Computed values

We ran optB88-vdW on trigonal Sn2CuAu (No. 156) ((0001) in-plane biaxial strain of -3.6%) (remark: doubtful) and found that its strain energy is 23.96 meV atom⁻¹.
When trigonal Ge2As2O5 (No. 164) is calculated with rev-vdW-DF2, the mass per unit volume is 5.248 g/cm^3, the average nearest-neighbor distance ⟨dNN⟩ is 2.212 Å, the cell parameter a is 3.270 Å, the length of lattice vector c is 12.82 Å and the average distance from the As site to its 6 nearest neighbors is 2.250 Å.
When WMo3N4 (P3m1) (P3m1 order with 6% unlike pairs) is calculated with LDA, the N(E) within ~0.4 eV of EF is 0.388 states/eV per atom and the energy relative to the P-3m1 ordering is -16.29 meV atom⁻¹.
When cubic AlAu (No. 227) is calculated with SCAN, the N(E) within ~0.2 eV of EF is 0.536 states/eV per atom and the mean carrier speed at the Fermi energy is 7.847 10⁵ m/s.
When MnFe3Pt2Ni2 (Pmmm) is calculated with PET-OMat-S (machine-learned potential), the frequency of the lowest Γ-point optical mode (negative values denote imaginary frequencies) is 90.26 1/cm.
When trigonal Al3AsSb2 (No. 156) (-3% (10-10) biaxial strain, out-of-plane dimension fixed) is calculated with GGA-PBE, the theoretical energy gap is 0.45 eV.
We ran GGA-PBE on Fe5MnO8 (F-43m) and found that its formation energy per atom is -1.32 eV/atom.
When orthorhombic Ti3NbSi8 (No. 25) (ε_[100] = -1%, uniaxial) is calculated with rSCAN (remark: doubtful: the average over energy may be far from the value at the Fermi level itself, and can even change the other way), the N(E) within ~0.4 eV of EF is 0.295 states/eV per atom.
We ran GLLB-SC on tetragonal ZnCdTe2 (No. 122) and found that its theoretical lowest direct bandgap is 1.581 eV.
When rhombohedral LiNa4KSb2 (No. 166) is calculated with GGA-PBEsol, the conduction-band effective mass is 0.08 m_0.
We ran GGA-PBE on rhombohedral AlLa2ScO6 (No. 146) (remark: without LO-TO splitting) and found that its maximum zone-center phonon frequency (no LO-TO splitting) is 603 1/cm.
We ran GGA-PBEsol on orthorhombic Sn3S2Se (No. 71) and found that its atomic volume is 24.6 Å³/atom.
When rhombohedral ScKO2 (No. 166) (ε_[1-100] = +1.5%, uniaxial) is calculated with LDA, the frequency of the lowest Γ-point optical mode (negative values denote imaginary frequencies) is 136.6 1/cm.
We ran r²SCAN on HgBe2S3 (P63mc) and found that its conduction-band effective mass is 0.27 m_0.
When rhombohedral SrBaF4 (No. 166) is calculated with GGA-PBEsol, the arithmetic mean of the Voigt and Reuss shear moduli is 28.74 GPa, the Hill Young's modulus EH is 75.52 GPa, the C11 is 103.2 GPa, the C12 is 49.11 GPa and the C13 is 48.94 GPa.
When hcp La (No. 194) is calculated with GGA-PBEsol, the mean carrier speed at the Fermi energy is 3.585 10⁵ m/s.